First-principles data

[LC-ωPBE] BeHg3Te5Zn (space group Pm) (remark: doubtful: it includes the strain energy of another functional's geometry): E_mix (ref. BeZn4Te5 and BeHg4Te5, both R3m) = 1.989 meV per atom